First-principles data

Co4Ni3Pt3Cu2 (I4/mmm) | PET-OMat-S (machine-learned potential) | shear modulus (Hill average) 81.65 GPa | Young's modulus (Hill average) 213.5 GPa | highest zone-centre vibration of the computed cell 250.4 cm⁻¹ | energy of mixing from Co2Pt3Cu and Co2Ni3Cu in the P4/mmm structure -26.41 meV/atom | Poisson's ratio (Hill average) 0.307 | longitudinal speed of sound in a polycrystal 4.821 km/s